Simulation summary

reaction Co(cyclo[CCHCHCHCH])(Cp)* → Co(Cp)* + cyclo[CCHCHCHCH]* on Co/Si-terminated CoSi(100) / harmonic transition-state theory on optB88-vdW//rev-vdW-DF2 (remark: the same calculation in rev-vdW-DF2 missed its lab check on barriers; an adsorbate's ring lies on the surface, and has nearly left its metal) / log₁₀ of the forward rate constant kf (s⁻¹) at 200 °C: 5.5 / log₁₀ of the forward rate constant kf (s⁻¹) at 300 °C: 6.9 / log₁₀ of the forward rate constant kf (s⁻¹) at 400 °C: 7.9
NiSi in Pnma, No. 62, K incorporated on the Si sublattice, rich limits set by the pure elements or spontaneous vacancies, ignoring other compounds / PBEsol on r2SCAN geometries (remark: not checked against measurements) / heat of solution of bulk potassium at the Ni-rich limit: 3.72 eV / heat of solution of bulk potassium at the Si-rich limit: 4.90 eV
oxo-transfer reaction Pt(PF₃)₃ + N₂O → PtO(PF₃)₃ + N₂ in the gas phase / PW6B95-D3(BJ)//ωB97X-D3(BJ) (remark: the same calculation in ωB97M-V missed its lab check on activation energies; strong spin-orbit coupling is left out; a far lower saddle may exist) / enthalpy of the transition state at 298 K relative to the separated reactants for step 1 of 2 on the triplet pathway: 267.8 kJ mol⁻¹
single Co adatom at an A step (with a square microfacet) of Ru(0001) / transition-state theory on RPBE with PBEsol's prefactor (remark: the same calculation in r2SCAN+rVV10 missed its lab check on barriers) / step-down hop rate per path at 25 °C: 2500 s⁻¹ / step-down hop rate per path at 100 °C: 170000 s⁻¹ / step-down hop rate per path at 250 °C: 2.2e+07 s⁻¹ / step-down hop rate per path at 400 °C: 3.2e+08 s⁻¹
gas-phase dissociative ionization e⁻ + Hf(NMe2)2(OH)2 → Hf(NMe2)(OH)2 + NMe2⁺ (rearranged) + 2 e⁻ / ωB97M-V//ωB97X-D3(BJ) (remark: not checked against measurements) / thermodynamic threshold energy at 0 K: 9.74 eV
amorphous indium gallium oxide with an atomic In:Ga ratio of 1:2, O atom (bonded to 1 In and 2 Ga; 3.16 Å from the defect) at interstitial H (charge +1; as a hydroxyl; nearest metals Ga at 2.4 Å, In at 2.6 Å, In at 2.7 Å, In at 2.9 Å and Ga at 3.1 Å) / r2SCAN meta-GGA (remark: not checked against measurements; a learned potential made the glass; without the cell's charged background, about 0.2 eV higher per unit of positive charge; with the core hole its sign may differ) / initial-state ΔBE(O 1s) vs. the O mean in the defect-free film: -0.34 eV / change in the atom's initial-state O 1s binding energy on introducing the defect: 0.04 eV
homogeneous gas-phase protolytic reaction between Ga(CH₃)₂Cl and HCl producing Ga(CH₃)Cl₂ and CH₄ / transition-state theory with Eckart tunneling on r2SCAN-D4//ωB97X-D3(BJ) (remark: the same calculation in ωB97M-V missed its lab check on rates) / log10 of the bimolecular rate constant in cm³/(molecule·s) at 100 °C (high-pressure limit): -15.8 / log10 of the bimolecular rate constant in cm³/(molecule·s) at 200 °C (high-pressure limit): -15.2 / log10 of the bimolecular rate constant in cm³/(molecule·s) at 300 °C (high-pressure limit): -14.8 / log10 of the bimolecular rate constant in cm³/(molecule·s) at 400 °C (high-pressure limit): -14.5
gaseous ZnEt(NHMe), name: ethyl(methylamido)zinc / G0W0@ωB97X-D3(BJ)//ωB97X-D3(BJ) (remark: not checked against measurements) / electron binding energy of occupied level 14, numbered downward from the highest with degenerate levels taken together: 23.7 eV / electron binding energy of occupied level 15, numbered downward from the highest with degenerate levels taken together: 26.2 eV
wurtzite AlN in P6₃mc, No. 186, Ca incorporated on the Al sublattice adjacent to Be incorporated on the Al sublattice, charge -1, spin 1/2, about C1 symmetry, nucleus: N with 1 Be at 1.79 Å, 2 Al at 1.90 to 1.92 Å and 1 Ca at 2.21 Å, with the most spin / DD-PBE0 on HSE06 geometries / isotropic hyperfine parameter A_iso of ¹⁴N: 27.4 MHz / dipolar hyperfine coupling T of ¹⁴N (A∥ = A_iso + 2T): 35.6 MHz / ¹⁴N quadrupole coupling constant e²qQ/h: 4.99 MHz / Voronoi spin population of the atom: 0.749 electrons
3C-SiC in F-43m, Mn on Si's site, 3C polytype, charge 0, spin 3/2, about Cs symmetry, nucleus: C with 3 Si at 1.85 to 1.89 Å and 1 Mn at 1.97 Å, 1.97 Å from the atom with the most spin / r2SCAN on HSE06 geometries / Voronoi spin population of the atom: -0.055 electrons
diffusion of the pair of substitutional S and a vacancy on Ni sites along the coincidence interface of NiAl(110) with Si-terminated 3C-SiC(111), matched at 10:14 surface cells, rotated by 10.9°, SiC strained by 1.4% and -0.6% / DFT (PBEsol) (remark: the same calculation in r2SCAN missed its lab check; an idealized interface) / segregation energy referenced to the identical defect in bulk NiAl (negative values favor segregation): -2.24 eV
clean (111) surface of iridium, surface Ir atom (bonded to 9 Ir, and to Hf of the adsorbate; level with the adsorbate-free surface's top heavy atom; one of 2 alike) beside intact adsorbed Hf(NEtMe)4, coverage 0.63 per nm² / RPBE ΔSCF on r2SCAN+rVV10 geometries (remark: its lab check passed, but had no case like this) / Ir 4f7/2 binding energy (referenced to the Fermi level, calibrated to one measured line): 60.25 eV / Ir 4f7/2 chemical shift referenced to the substrate's own Ir 4f7/2 line: -0.56 eV
gaseous AsMe2(NEtMe), name: (ethylmethylamino)dimethylarsine / binary-encounter-Bethe (BEB) theory on G0W0 levels//ωB97X-D3(BJ) (remark: not checked against measurements) / ionization rate constant Kiz for Maxwellian electrons at Te = 2 eV: 8.1e-16 m³/s / ionization rate constant Kiz for Maxwellian electrons at Te = 3 eV: 5.6e-15 m³/s / ionization rate constant Kiz for Maxwellian electrons at Te = 5 eV: 3.3e-14 m³/s / ionization rate constant Kiz for Maxwellian electrons at Te = 10 eV: 1.6e-13 m³/s
a 3-layer stack of MoSi2N4 in AbBcBbA BcCaCcB CaAbAaC stacking, sites lettered from the bottom, anions in capitals / rev-vdW-DF2 (remark: not checked against measurements; this method probably binds layers somewhat too strongly) / interlayer binding energy per unit area per interface: 22.91 meV Å⁻²
first transition state in the aqueous oxidation of the Si-Si bond of SiH(OSiH3)2-SiH3 (a cluster model of silicon's native oxide) by ClO⁻, 3 further explicit waters, etchant at 1 mol/L, multistep oxidation; at this point: Si-O forms / ωB97M-V/SMD//B3LYP-D4 / Wiberg bond order between the central Si and the leaving Si: 0.93 / IAO-derived charge of the silicon center: 1.21 e / IAO charge on the leaving Si: 0.32 e / Wiberg bond order (WBO) of the forming silicon–oxygen bond: 0.17
adsorbate-free Au(111), reaction SiH4 → SiH3* + H* (dissociative adsorption), 1.16 nm² cell / transition-state theory on RPBE//r2SCAN+rVV10 (remark: r2SCAN+rVV10 missed its lab check on barriers) / log10 of the gas-surface reaction rate in s⁻¹ per free site at a reactant gas pressure of 1 Torr and 100 °C: -10.9 / log10 of the gas-surface reaction rate in s⁻¹ per free site at a reactant gas pressure of 1 Torr and 200 °C: -7.9 / log10 of the gas-surface reaction rate in s⁻¹ per free site at a reactant gas pressure of 1 Torr and 300 °C: -6.0 / log10 of the gas-surface reaction rate in s⁻¹ per free site at a reactant gas pressure of 1 Torr and 400 °C: -4.6
amorphous LaAlO3, reaction Al-O + CH3OH → Al-OCH3 + H-O of one molecule with one Al-O bond, at one 1.78 Å bond picked for a low transition state and for a low product, with the attacked Al bonded to 4 O, and the leaving O to 3 Al and 1 La at angles of 91°, 92° and 175° to the bond, with the molecule beside it, before it reacts / r2SCAN+rVV10 (remark: a learned potential made the glass) / distance of the departing oxygen atom from the attacked aluminum atom: 1.86 Å / r(Al_attacked–O_molecule): 2.02 Å / interatomic distance between the reacting molecule's O and the migrating H: 0.99 Å / interatomic distance between the departing O and the migrating H: 2.47 Å
ZrO2 in Pca21, Li on Zr's site, with the pure elements as reservoirs / HSE06 hybrid DFT (remark: a hybrid suits this metal reservoir poorly; not checked against measurements) / ΔEf(q = +2) with the Fermi energy at the VBM: 8.21 eV
fluorinated monoclinic HfO2(-111), with 18.3 F per nm², surface F atom (bonded to Hf; 0.5 Å below the adsorbate-free surface's top heavy atom) beside reacted AlHMe2 (split into CH3Al (on F) and CH4 (with no bond to the surface)), coverage 0.76 per nm² / PBEsol ΔSCF on r2SCAN+rVV10 geometries (remark: its lab check passed, but had no case like this; the surface is metastable, as it has a lower form; other products may be lower) / F 1s core-level binding energy (CLBE, from the surface's pre-adsorption vacuum level, aligned to one measured peak): 691.15 eV
vdW heterobilayer (top layer MgBr₂, bottom layer SnSe₂, 0° twist, AbC AbC stacking), sites lettered from the bottom, anions in capitals, strained to a common lattice / DFT-LDA (remark: not checked against measurements) / distance from the top atomic plane of the lower layer to the bottom atomic plane of the upper layer: 3.083 Å / electrostatic potential difference (vacuum above minus vacuum below): 176.8 mV / interlayer shear mode frequency in the rigid-layer approximation: 15.2 1/cm / layer-breathing phonon frequency with the layers treated as rigid: 29.3 1/cm
Si₂H₆* → SiH₃SiH₂* + H* on Si-terminated C54-TiSi₂(111) with preadsorbed C₆H₆ at 1.7 nm⁻², 1.82 nm² cell / rev-vdW-DF2 / Si–H distance in the transition state, breaking bond: 2.37 Å / imaginary frequency of the transition state (magnitude, rigid slab): 44 1/cm / q_Bader(ads) at the TS: -0.68 e / zero-point energy contribution to the forward activation barrier: 0.00 eV
ζ-Nb₂O₅, Br incorporated on the O sublattice, on the 4e site with 2 Nb neighbours at a mean 1.93 Å / r2SCAN meta-GGA / minimum Br–O interatomic distance in charge state +7: 1.72 Å / off-center displacement of Br (charge state +7): 2.01 Å / minimum Br–Nb interatomic distance in charge state +1: 2.52 Å / off-center displacement of Br (charge state +1): 0.53 Å / minimum Br–Nb interatomic distance in charge state 0: 2.51 Å / off-center displacement of Br (charge state 0): 0.59 Å
amorphous InGaZnO₄ surface carrying 6.9 × 10¹⁴ OH/cm², band of the antisymmetric deformation of CH3 bonded to C (6 modes per cell) at the reacting site before the step O-H* + O-SiH2(NHtBu)* → (O)2SiH2* + tBuNH2 (earlier: SiH2(NHtBu)2 binds at O-H and loses NHtBu as tBuNH2), 1.2 nm² cell / rev-vdW-DF2 (remark: not checked against measurements; one small patch, and a learned potential made the glass) / infrared band strength per cell for out-of-plane polarisation: 11 km/mol
β-Ga2O3 in C2/m, Al on Ga's site next to Mg on Ga's site, charge +1, spin 1, on the Ga site with 6 O at a mean 2.00 Å and the Ga site with 6 O at a mean 2.00 Å, about C1 symmetry, nucleus: Al with 6 O at 1.88 to 2.00 Å, part of the defect, 4.9 Å from the atom with the most spin / DD-PBE0 on HSE06 geometries (remark: the isotropic part lacks core polarization) / a_iso(²⁷Al): -7.90 MHz / b(²⁷Al) = (A∥ − A_iso)/2: 0.59 MHz